First-principles data

crystal & space group & case & theory & magnetic moment per atom [μB/atom] \\
\hline
Co7Ag & Fmm2 & +3% (001) biaxial strain, out-of-plane dimension fixed & GGA-PBEsol & 1.44 \\